- triclinic Cu3Ag3O2 (space group #1): MS-B86bl (remark: doubtful: it includes the strain energy of another functional's geometry) formation energy 0.0 eV/atom
- rhombohedral CaPtAl2 (space group #160), using the BaPtAl2 cell parameters: DFT-HSE06 density of states within about 0.2 eV of the Fermi level 0.394 states/eV per atom, mean Fermi velocity 7.668 10⁵ m/s
- Pt7Ni2 (space group P-31m), +2.4% biaxial strain in the (11-20) plane: DFT-PBEsol theoretical band gap 0.0 eV
- Cu3Ge (space group Pm-3m): DFT-PBEsol elastic constant C44 61.21 GPa, Poisson's ratio (Hill average) 0.350, longitudinal speed of sound in a polycrystal 4.954 km/s, transverse speed of sound in a polycrystal 2.382 km/s, elastic Debye temperature 346.5 K
- tetragonal ZrCuAl2 (space group #123): RPA@r²SCAN formation energy -0.4 eV/atom
- NbCr2C2 (space group R-3m): DFT-PBEsol bulk modulus 263 GPa
- orthorhombic YNi4Sn (space group #65): DFT-PBEsol volume 15 Å³/atom
- hexagonal ScTi5 (space group #189): vdW-DF density of states within about 0.2 eV of the Fermi level 1.058 states/eV per atom